First-principles data

When CuAu6 [R-3m] is calculated with r2SCAN, the imaginary part of the interband dielectric function at 0.5 eV is 17, the imaginary part of the interband dielectric function at 0.75 eV is 4.6, the imaginary part of the interband dielectric function at 1 eV is 2.0, the imaginary part of the interband dielectric function at 1.25 eV is 1.0, the imaginary part of the interband dielectric function at 1.5 eV is 1.3 and the imaginary part of the interband dielectric function at 2 eV is 4.3.
When RbAs4O6F [P6/mmm] is calculated with r2SCAN+rVV10, the energy separation between the two highest valence bands is 0.03 eV.
When TlPuSn2Br8 [P-1] is calculated with r2SCAN+U, the average Bader volume of Tl is 33.5 Å³, the average Bader volume of Pu is 21.9 Å³, the average Bader volume of Sn is 26.5 Å³ and the average Bader volume of Br is 40.9 Å³.
We ran HSE06 on K3LaCe2S6 [C2/m, No. 12] and found that its theoretical bandgap energy is 2.98 eV.
We ran r2SCAN on Hf6C3ON2 [C2/m, No. 12] and found that its Drude plasma energy ħΩ_p is 5.06 eV, its root mean square (RMS) electron velocity on the Fermi surface is 7.37 ×10⁵ m/s, its product of resistivity and mean free path is 14.8 ×10⁻¹⁶ Ω m², its smallest principal plasma frequency is 4.21 eV, its ħω_p (max) is 5.97 eV and its ρ_0λ along the best axis is 11.2 ×10⁻¹⁶ Ω m².
We ran r2SCAN+rVV10 shifted to the HSE06 gap on C17H13NO2 [P21, No. 4] and found that its direct optical absorption onset E_onset at 1 μm⁻¹ is 2.79 eV, its theoretical onset energy in excess of the band gap E_g is 0.03 eV, its direct optical absorption onset E_onset at 10 μm⁻¹ is 2.88 eV, its optical absorption coefficient for vertical transitions at a wavelength of 589 nm is 0.00 per μm and its ideal PCE at 0.5 μm absorber thickness (direct transitions only) is 6.8 %.
We ran r2SCAN on Li2Ac3OsO9 [P-3m1, No. 164] and found that its Os magnetic moment is 0.50 μ_B.
We ran r2SCAN on KCdPO4 [Cmcm, No. 63] and found that its number of 3p electrons per potassium atom in filled states is 6.0, its occupied K 3p band center relative to the valence band maximum is -10.96 eV, its number of 4d electrons per cadmium atom in filled states is 9.9, its occupied Cd 4d band center relative to the valence band maximum is -6.53 eV, its number of 3p electrons per phosphorus atom in filled states is 1.1 and its occupied P 3p band center relative to the valence band maximum is -4.67 eV.
When Zr2CoP2 [P63/mmc, No. 194] is calculated with r2SCAN, the Drude plasma energy ħΩ_p is 2.48 eV, the root mean square (RMS) electron velocity on the Fermi surface is 3.99 ×10⁵ m/s, the product of resistivity and mean free path is 33.6 ×10⁻¹⁶ Ω m², the smallest principal plasma frequency is 2.21 eV, the ħω_p (max) is 2.96 eV and the ρ_0λ along the best axis is 22.3 ×10⁻¹⁶ Ω m².
When Ba4Pd2Pt [I-42d, No. 122] is calculated with r2SCAN, the ρλ product along the least favorable axis is 56.0 ×10⁻¹⁶ Ω m².
When BaSrAu2P2 [P-3m1] is calculated with r2SCAN, the D(E_F) with spin-orbit interaction is 0.07 per eV per atom.
We ran r2SCAN on Fe2Pd2Au [C2/m, No. 12] and found that its logarithmic volume derivative of the magnetic moment is 0.30 and its incompressibility K is 168 GPa.
We ran r2SCAN+rVV10 shifted to the HSE06 gap on Rb2WS4 [Pnma, No. 62] and found that its refractive index n_a at 589 nm is 2.36, its refractive index along the b axis at 589 nm is 2.41 and its refractive index along the c axis at 589 nm is 2.39.
When ThPa2O6 [P-3m1, No. 164] is calculated with r2SCAN, the g(E_F) is 0.26 per eV per atom.
When LaCu2Au [Cmcm] is calculated with r2SCAN, the 400–700 nm absorption cross section per volume of a sphere in water in the small-particle limit is 21 μm²/μm³ and the 700–1350 nm absorption cross section per volume of a sphere in water in the small-particle limit is 5.0 μm²/μm³.
When ZnAl3 [Cmmm] is calculated with r2SCAN, the g(E_F) is 0.32 per eV per atom.
We ran r2SCAN on Zr2NiZn3 [P63/mmc, No. 194] and found that its ρλ product along the least favorable axis is 19.2 ×10⁻¹⁶ Ω m² and its spin polarisation of the current is -18 %.
We ran r2SCAN on Hf3ZrO [Cm] and found that its atomic volume is 18.6 Å³ per atom.
When K4AgMg3F12 [Im-3m, No. 229] is calculated with r2SCAN, the atomic volume is 13.6 Å³ per atom.
When KC2O2N5 [P-1, No. 2] is calculated with r2SCAN, the m* of holes at 4° from the a-axis is 9.5 mₑ.
We ran r2SCAN on K6Hg3F14 [P3, No. 143] and found that its atomic volume is 19.4 Å³ per atom.
When CaMg3Ni [Cmmm, No. 65] is calculated with r2SCAN, the calcium 3d density of states at the Fermi energy per eV per calcium atom is 0.64 and the nickel 3d density of states at the Fermi energy per eV per nickel atom is 0.50.
When CaAuIn2 [Cmcm, No. 63] is calculated with r2SCAN, the unscreened Drude ħω_p is 4.59 eV, the unscreened plasma energy (minimum over polarisation directions) is 4.13 eV, the lowest plasmon excitation energy is 11.41 eV, the −Re(ε)/Im(ε) at a wavelength of 633 nm is 0.09, the solar absorptance of an opaque sample is 39 % and the VLT (10 nm film) is 20 %.
When Pd2PtSb4 [C2/m] is calculated with r2SCAN, the stiffness matrix element C44 is 36.4 GPa, the stiffness matrix element C55 is 31.4 GPa, the stiffness matrix element C66 is 38.8 GPa, the stiffness matrix element C15 is -14.1 GPa, the stiffness matrix element C25 is 6.4 GPa and the stiffness matrix element C35 is 10.1 GPa.
We ran r2SCAN on BaIr2BP [I4mm, No. 107] and found that its barium 5d density of states at the Fermi energy per eV per barium atom is 0.14, its iridium 5d density of states at the Fermi energy per eV per iridium atom is 0.24, its boron 2p density of states at the Fermi energy per eV per boron atom is 0.10 and its phosphorus 3p density of states at the Fermi energy per eV per phosphorus atom is 0.22.
We ran HSE06 on Cs3CrSe2S2 [Fmm2, No. 42] and found that its theoretical bandgap energy is 0.97 eV.
When Y3Fe8Co [R-3m, No. 166] is calculated with r2SCAN, the minimum Fe–Fe interatomic distance is 2.46 Å, the minimum iron–cobalt bond distance d_min is 2.55 Å and the minimum yttrium–iron bond distance d_min is 2.98 Å.
We ran r2SCAN on Sr2Zn4Ga3Si [P-4m2] and found that its calculated density is 5.63 g/cm^3.
We ran r2SCAN shifted to the HSE06 gap on double perovskite LiSr2ReO6 [Fm-3m, No. 225] and found that its n(0) is 2.23, its high-frequency dielectric constant is 4.99, its index of refraction n for 589 nm light is 2.36, its V_d is 13, its direct optical absorption onset E_onset at 1 μm⁻¹ is 3.43 eV and its theoretical onset energy in excess of the band gap E_g is 0.36 eV.
We ran r2SCAN on CuIn2PS2 [I-4m2, No. 119] and found that its number of 3d electrons per copper atom in filled states is 9.8, its occupied Cu 3d band center relative to the valence band maximum is -1.56 eV, its number of 5s electrons per indium atom in filled states is 1.0, its occupied In 5s band center relative to the valence band maximum is -6.91 eV, its number of 5p electrons per indium atom in filled states is 1.6 and its number of 3p electrons per phosphorus atom in filled states is 3.9.
When K3YAs2O6 [P-3m1] is calculated with r2SCAN shifted to the HSE06 gap, the refractive index at 589 nm (E ⊥ c) is 1.83 and the refractive index along the c axis at 589 nm is 1.75.
When Gd2ZnPo2O6(SO4)2 [P-1, No. 2] is calculated with HSE06, the theoretical bandgap energy is 5.44 eV.